Computed values

1. barium lutetium oxide BaLu2O4 [Pnma], (001) facet: DD-RSH-CAM, as a correction to r2SCAN+rVV10 (remark: about 1.8 eV less on a face of like energy) ionisation energy by DD-RSH-CAM 6.47 eV, electron affinity by DD-RSH-CAM 0.44 eV
2. Zr6Pb2O [P4/mnc], (100) surface: DFT (r2SCAN) surface energy 1.41 J/m2
3. niobium nickel boride NbNiB2 [Pnma], (210) facet, NSP calculation: DFT (r2SCAN) surface energy 2.78 J/m2
4. platinum indium antimonide Pt2InSb [P-6m2]: DFT (r2SCAN) density 12.75 g/cm³, energy above competing phases 0 meV/atom, cohesive energy 4.63 eV/atom, states at Fermi level 0.37 per eV per atom
5. NaCuTe [P4/nmm], neutral Cu vacancy: r2SCAN+rVV10 change of the net moment by a vacancy 0.00 μB
6. copper beryllium tin telluride Cu2BeSnTe4 [I-4], (100) facet: DFT (r2SCAN) surface energy 0.51 J/m2
7. RhSi2O(PO4)3 [P321], (0001) facet: DFT (r2SCAN) (remark: may be polar) surface energy 1.12 J/m2
8. Tb2Ni2In intermetallic [Cmmm]: DFT (r2SCAN) spin polarisation of the current, negative for the minority spin 0.00 %, lowest plasma frequency of any direction 2.75 eV, highest plasma frequency of any direction 5.21 eV, resistivity times mean free path 14.4 10⁻¹⁶ Ω m², resistivity times mean free path, along the best axis 10.2 10⁻¹⁶ Ω m², resistivity times mean free path, along the worst axis 30.3 10⁻¹⁶ Ω m²
9. γ-TiCu, (102) facet: DFT (r2SCAN) surface energy 2.15 J/m2
10. yttrium bismuth cobalt oxide Y16Bi15CoO48 [P1]: DFT (r2SCAN) (remark: the magnetic order is undecided) magnetic moment 0.05 μB/atom
11. LaAsP4 [P21/m]: r2SCAN+rVV10 bulk modulus 60 GPa
12. L21 Fe2MnSi: DFT (r2SCAN) bulk modulus 223 GPa
13. ordered SbTe0.5S2.5 [Cmcm], (130) facet: r2SCAN+D4 (remark: perhaps lowered by a distortion) surface energy 0.14 J/m2
14. sodium lanthanum silver telluride NaLa2Ag3Te8 [P4mm]: r2SCAN+rVV10 computed band gap 0.00 eV
15. Ag16ScGa7B8S32 [I-4], (110) surface: DFT (r2SCAN) surface energy 0.37 J/m2
16. TaV2C [P4/nmm]: DFT (r2SCAN) formation energy -0.42 eV/atom
17. Lu3Co2Ga3 intermetallic [Cmcm]: r2SCAN+rVV10 shear modulus 49 GPa, Young's modulus 124 GPa
18. Sr3CdGa8(SeO3)16 [P1]: hybrid DFT (HSE06) computed band gap with spin-orbit coupling 5.22 eV, density 4.69 g/cm³, energy above competing phases 4 meV/atom
19. ReGa3 intermetallic [P42/mnm]: r2SCAN+rVV10 (remark: with most of the surface rearranged) elongation of the equilibrium shape 1, flatness of the equilibrium shape 1.05, share of the equilibrium shape on its main form of face 55 %, mean surface energy of the equilibrium shape 1.444 J/m², formation energy of a 5 nm particle 0.136 eV per atom, sphericity of the equilibrium shape 0.93
20. perovskite Mn2FeSbO6, (11-3) facet: r2SCAN+U adsorption energy of H on an anion -1.25 eV
21. zinc indium tin oxide ZnIn2SnO6 [R3], (0001) facet: DFT (r2SCAN) (remark: may be polar) surface energy 1.17 J/m2
22. magnesium zirconium nitride MgZrN2 [I41/amd]: hybrid DFT (HSE06) computed least direct gap 1.61 eV, density 5.26 g/cm³, energy above competing phases -105 meV/atom
23. potassium zirconium sulfide K4ZrS4 [P42/nmc]: r2SCAN+rVV10 share of the equilibrium shape on {001} 1.3 %
24. barium actinium telluride BaAc5Te8 [I-4]: r2SCAN+rVV10 magnetic moment 0.00 μB/atom
25. Ti3Pd7 [C2/m], (401) surface: DFT (r2SCAN) work function 4.21 eV
26. HfGeTe4 [Cmc21], (010) facet: r2SCAN+D4 ionization potential 4.82 eV
27. Tm5In3 intermetallic [P63/mcm], (0001) facet: DFT (r2SCAN) work function 3.15 eV
28. GaGeO3 [P-31m], Co on Ge's site: the study of a defect (r2SCAN, against HSE06's band edges) defect's formation energy in mid-gap, under the growth that favours it 3.05 eV
29. ScMnGe [Pnma]: DFT (r2SCAN) energy of the cheapest swap of two unlike atoms 1.56 eV
30. FeNi5Al2 intermetallic [Pbam]: DFT (r2SCAN) energy of the cheapest swap of two unlike atoms 0.15 eV
31. CsKSnBi [Pbcm], (120) surface: r2SCAN+rVV10 work function 1.86 eV
32. FeCo5Al4 intermetallic [R-3m]: DFT (r2SCAN) volume 11.4 Å³/atom